Calculations on the reaction HfCl3* + F* → Hf vacancy + HfFCl3(g) at a top Hf atom (originally bonded to 6 F; already out on the surface, 6.3 Å from its lattice site) on fluorinated m-HfO₂(1̄11) with 18.3 F/nm² (1.31 nm² supercell with the surface rebuilt) with HSE06-D3(BJ)//r2SCAN+rVV10 (remark: not checked against measurements; the surface has many rebuilt forms, and lower ones may exist; the surface is metastable, as it has a lower form) yield a ΔE_des of the etch product of 2.41 eV.